Computed values

Within vdW-DF3-opt2, CuPb2As3 in Cc is found to have a density of states within about 0.4 eV of the Fermi level of 0.269 states/eV per atom.
Within MACE-MPA-0 (machine-learned potential), Ba2SrZnS4 in P2/m, monoclinic is found to have a lowest optical phonon at the zone centre (negative if imaginary) of -88.57 cm⁻¹.
Within r2SCAN+SOC, RbK3Na2Sb2 in P3m1, trigonal is found to have a volume of 38.6 Å³/atom.
Cd3ZnSTe3 in R3m was studied in DFT (r2SCAN) (remark: without LO-TO splitting), where its highest zone-center phonon frequency equals 269 cm-1.
Ag2Pd2Ni in P2/m was studied in hybrid DFT (HSE06) (remark: doubtful), where its energy of mixing from Pd4Ni and Ag4Ni in the R-3m structure equals -29.11 meV/atom.
PbSi4C in Imm2, orthorhombic (-2.4% [010] uniaxial strain) was studied in DFT-PBEsol, where its density of states within about 0.2 eV of the Fermi level equals 0.281 states/eV per atom, its energy relative to the unstrained cell equals 4.331 meV/atom and its uniaxial stress, positive in tension equals -3.028 GPa.
Within DFT (r2SCAN), MgZnS2 in Pmc2_1, orthorhombic is found to have a lowest optical phonon at the zone centre (negative if imaginary) of 67.56 cm⁻¹, a mean electronic relative permittivity of 4.498 and a long-wavelength refractive index (mean over directions) of 2.121.
RbGaGe in P6_3/mmc, hexagonal was studied in DFT (r2SCAN), where its hole mass (harmonic mean over directions) equals 0.057 m_e.